Simulation summary

Si₃GeSn₂ in I4̄m2 was studied in MACE-MPA-0 (machine-learned potential), where its cell volume per atom equals 25 Å³/atom.
Within GGA-PBE, SnZn₂GeO₆ in R3 (biaxially strained by +1.5% in the (0001) plane, cell otherwise fixed) (remark: doubtful) is found to have a harmonic average of the effective mass of holes over crystal directions of 2.833 m_0.
Ni₃PtSi₄ in Pmc2₁ (+2% [100] uniaxial strain) was studied in LDA (VWN), where its DOS near E_F (about ±0.4 eV) equals 0.269 states/eV per atom.
Al₄P₃N in P4̄3m was studied in GFN1-xTB (tight binding) (remark: without LO-TO splitting), where its ω_max(Γ) equals 383 cm⁻¹.
Fe₂Cr₂C in P4/mmm was studied in r²SCAN (remark: doubtful), where its DOS near E_F (about ±0.2 eV) equals 0.824 states/eV per atom.
Na2TaNbO6 in P4/mmm was studied in SevenNet-0 (machine-learned potential), where its lowest Γ-point phonon frequency excluding acoustic modes (imaginary reported as negative) equals -135.3 cm⁻¹.
TiZrSr₂O₆ in Pmm2 (at 8 GPa) was studied in GGA-PBEsol, where its cell volume per atom equals 13 Å³/atom.
Within PBE+U, Ti₂SrPbO₆ in Fm3̄m is found to have a calculated smallest valence-to-conduction band gap at the same k-point of 2.277 eV.